Calculated properties

crystal & symmetry & method & remark & result \\
\hline
DyNaSeS & R3m & HSE06 & 4f levels left out & calculated band gap 2.82 eV \\
Fe$_{2}$Cu$_{3}$CaSb$_{2}$O$_{12}$ & Pn$\bar{3}$ & r2SCAN+U & - & mean Bader charge on calcium atoms 1.62 e; mean Bader charge on copper atoms 1.22 e; mean Bader charge on iron atoms 1.98 e; mean Bader charge on antimony atoms 3.06 e; mean Bader charge on oxygen atoms -1.28 e \\
AgSnSbSe3 & P21/m & r2SCAN+rVV10 & - & occupation n_4d per Ag atom 9.8; silver 4d band centre (filled states only, valence band top at zero) -4.20 eV; occupation n_5s per Sn atom 1.9; tin 5s band centre (filled states only, valence band top at zero) -5.94 eV; occupation n_5p per Sn atom 1.7; occupation n_5s per Sb atom 1.9 \\
Au$_{8}$Cu$_{2}$V & C2/m & r²SCAN & - & D(E$_{F}$) with spin-orbit interaction 0.31 per eV per atom \\